| formula | space group | theory | distance to the next valence band [eV] |
|---|---|---|---|
| ZnIn2Se2S2 | P1 | r²SCAN+rVV10 | 0.06 |
| Ag4IBr2Cl | I-42m | r²SCAN+rVV10 | 0.00 |
| ordered BaAs0.5P0.5 | Cm | r²SCAN+rVV10 | 1.01 |
| AgAl5Te8 | C2 | r²SCAN+rVV10 | 0.06 |
| LaTe2 (lanthanum ditelluride) | Immm | r²SCAN+rVV10 | 0.06 |
| CuGe12Si16P3 | P1 | r2SCAN | 0.03 |
| RaInIO6 | P312 | r2SCAN | 0.00 |
| Li4MgSeO6 | C2 | r2SCAN | 0.01 |
| ZnGeAsP | Cc | r2SCAN | 0.05 |
| LiP7 | I41/acd | r2SCAN | 0.00 |
| C22H36N6NiO2S4 | P-1 | r²SCAN+rVV10 | 0.47 |
| Ra2InO3F | P4/nmm | r2SCAN | 0.00 |
| AgH4F5 | I41/a | r2SCAN | 0.00 |
| Cs2PbI4 | C2/m | r²SCAN+rVV10 | 0.17 |
| CdRhIO6 | P-31c | r2SCAN | 0.00 |
| ZnIn2S4 (ZIS) | P-42m | r2SCAN | 0.00 |